compound & space group & case & method & remark & formation energy [eV] \\
\hline
ordered GaTe0.5Se0.5 & P-6m2 & Se(Te)^× defect, 32-atom cell, from the pure elements & PET-OMat-S (machine-learned potential) & doubtful: it includes the strain energy of another functional's geometry & -0.64 \\